## a-InGaZnO4 (cooling rate 270 K/ps), O atom (bonded to 2 In and 1 Ga; 2.31 Å from the defect) at interstitial H (charge -1; as a hydroxyl; nearest metals Ga at 2.3 Å, Ga at 2.8 Å, In at 3.3 Å, In at 3.3 Å and In at 3.6 Å)
r2SCAN results
remark: such values missed their lab check; a learned potential made the glass; metals trap two of the electrons, and in HSE06 such forms are almost never as stable as charge +1; the sign means little, as η is near 1
quadrupole coupling C_Q of ¹⁷O: -4.37 MHz
field-gradient asymmetry η: 0.98